DFT results

At the r²SCAN+rVV10 level, HfSeS (space group P2<sub>1</sub>/m) shows a square root of the per-axis mean-square displacement (MSD) of Hf at 298 K of 0.092 Å, a square root of the per-axis mean-square displacement (MSD) of Se at 298 K of 0.087 Å and a square root of the per-axis mean-square displacement (MSD) of S at 298 K of 0.088 Å.

According to r²SCAN with spin–orbit coupling, valence-band holes in Cu<sub>2</sub>MgSiSeS<sub>3</sub> (space group Cm) has a maximum power factor divided by relaxation time at 300 K of 22 ×10¹⁰ W/(m K² s), a maximum power factor divided by relaxation time at 600 K of 50 ×10¹⁰ W/(m K² s) and a maximum power factor divided by relaxation time at 900 K of 65 ×10¹⁰ W/(m K² s).

At the r2SCAN level, DyAs (space group Fm-3m) shows an average on-site force constant of Dy of 120 N/m and an average on-site force constant of As of 123 N/m.

At the r2SCAN level, Ti<sub>4</sub>P<sub>3</sub> (space group I-43d) shows a NN Ti–P separation of 2.45 Å.

According to r²SCAN+U, O'3-NaNiO2 (space group C2/m) has a calculated minimum direct energy gap of 1.02 eV.

At the r2SCAN level, CsCrO3Cl (space group Pnma) (remark: without LO-TO splitting) shows a highest Γ-point phonon frequency of 1032 1/cm.

According to r²SCAN+rVV10, Ag<sub>2</sub>MgSnSe<sub>4</sub> (space group I-4) has a volume of 27.0 Å³ per atom.

According to r²SCAN+U+rVV10, Cs3Cr2Cl9 (space group P63/mmc) has an average on-site force constant of Cs of 30 N/m, an average on-site force constant of Cr of 226 N/m and an average on-site force constant of Cl of 78 N/m.

According to HSE06 with spin–orbit coupling, valence-band holes in In<sub>2</sub>GeS<sub>4</sub> (space group Pnma) has a Seebeck coefficient α for a doping density of 1e+18/cm³ at 600 K of 609 uV/K, a Seebeck coefficient α for a doping density of 1e+19/cm³ at 600 K of 412 uV/K, a Seebeck coefficient α for a doping density of 1e+20/cm³ at 600 K of 225 uV/K and a Seebeck coefficient α for a doping density of 1e+21/cm³ at 600 K of 51 uV/K.

According to HSE06 with spin–orbit coupling, electrons in K2PdF4 (space group C2/m) (remark: The electrons are so heavy that they may hop rather than move in bands, which the calculation assumes) has a Seebeck coefficient α for a doping density of 1e+18/cm³ at 900 K of -829 uV/K, a Seebeck coefficient α for a doping density of 1e+19/cm³ at 900 K of -631 uV/K, a Seebeck coefficient α for a doping density of 1e+20/cm³ at 900 K of -432 uV/K and a Seebeck coefficient α for a doping density of 1e+21/cm³ at 900 K of -230 uV/K.

At the HSE06 level, electron carriers in La<sub>4</sub>Ga<sub>2</sub>O<sub>9</sub> cuspidine shows a Seebeck coefficient α for a doping density of 1e+18/cm³ at 900 K of -554 uV/K, a Seebeck coefficient α for a doping density of 1e+19/cm³ at 900 K of -357 uV/K and a Seebeck coefficient α for a doping density of 1e+20/cm³ at 900 K of -171 uV/K.

At the PBEsol with spin–orbit coupling level, LaTe<sub>3</sub> (space group Cmcm) shows a plasma frequency along the a axis of 6.7 eV, an ω<sub>p</sub> (E ∥ b) of 0.41 eV and a plasma energy along the c axis of 6.6 eV.

At the r2SCAN level, PbGe(PO4)2 (space group C2/c) shows a Pb a-axis RMS displacement at 298 K of 0.099 Å, a root-mean-square displacement of lead atoms along b at 298 K of 0.105 Å, a square root of the c-axis mean-square displacement (MSD) of Pb at 298 K of 0.137 Å, a Ge a-axis RMS displacement at 298 K of 0.069 Å, a root-mean-square displacement of germanium atoms along b at 298 K of 0.060 Å and a square root of the c-axis mean-square displacement (MSD) of Ge at 298 K of 0.064 Å.

According to r2SCAN, α-Y<sub>2</sub>NCl<sub>3</sub> has a square root of the per-axis mean-square displacement (MSD) of Y at 0 K of 0.039 Å, a square root of the per-axis mean-square displacement (MSD) of N at 0 K of 0.055 Å and a square root of the per-axis mean-square displacement (MSD) of Cl at 0 K of 0.060 Å.

According to r²SCAN+rVV10, Ba<sub>2</sub>MgAs<sub>2</sub> (space group Cmc2<sub>1</sub>) has a square root of the per-axis mean-square displacement (MSD) of Ba at 0 K of 0.041 Å, a square root of the per-axis mean-square displacement (MSD) of Mg at 0 K of 0.061 Å and a square root of the per-axis mean-square displacement (MSD) of As at 0 K of 0.045 Å.

According to r2SCAN, MgHgSi2P4 (space group I-4) (at 300 K) has a lattice thermal conductivity κ<sub>L</sub> in the a direction of 7.2 W/mK, a phonon thermal conductivity along b of 7.2 W/mK and a c-axis lattice thermal conductivity of 7.1 W/mK.